Computed values

Formula	Case	Method	Remark	Co-adsorption energy of both molecules before reaction (negative if bound) [eV]	Reaction energy (from the separated reactants to the separated products) [eV]	Reaction energy (from the separated reactants to the separated products, at the best site found) [eV]	Reaction energy (from the separated reactants to the adsorbed products, before desorption) [eV]
SiO2(101) (α-cristobalite) with a surface hydroxyl density of 4.9 nm⁻² in the form of single silanols	etch step (*NH)(*O)2SiF + HF(g) + HF(g) → (*O)2SiF2···*NH2 + HF(g) (HF adding across the Si-N back bond, with a second HF as the proton's relay; NH in place of one of the site's O neighbours), surface unit cell of 1.63 nm²	ωB97M-V//r2SCAN+rVV10	not checked against measurements	-0.90	-0.27	-0.51	-0.74